Simulation summary

At the DFT-HSE06 level, an O vacancy near the interface of orthorhombic Hf0.5Zr0.5O2(100) on amorphous Al2O3 (1.9 Å from interface 2 in a-Al2O3, coordinated by 3 Al) (remark: one site in one model; a metastable level; not converged with the cell's size; this method missed its lab check; includes rebonding) shows a Franck–Condon level for the +1 → 0 charge change, measured up from the VBM of orthorhombic Hf0.5Zr0.5O2 of 4.58 eV, a Franck-Condon shift in the final state of the +1 → 0 charge transition of 1.58 eV, a Franck–Condon level for the 0 → +1 charge change, measured up from the VBM of orthorhombic Hf0.5Zr0.5O2 of 1.33 eV, a Franck-Condon shift in the final state of the 0 → +1 charge transition of 1.68 eV and an offset ΔQ of the potential energy minima in the configuration coordinate diagram, +1/0 of 5.7 amu^½ Å.